DFT results

OH-terminated α-cristobalite SiO2(101) with 4.9 OH nm⁻² as single silanols, reaction O-H* + TiF4 → O-TiF3* + HF (first ligand exchange), lateral cell size 1.63 nm² / r²SCAN+rVV10 / highest occupied level of the slab (before the step, relative to vacuum) -8.31 eV / lowest unoccupied level of the slab (before the step, relative to vacuum) -1.59 eV / change in the cell's outward dipole (at the transition state, from the surface before the step) -0.37 e Å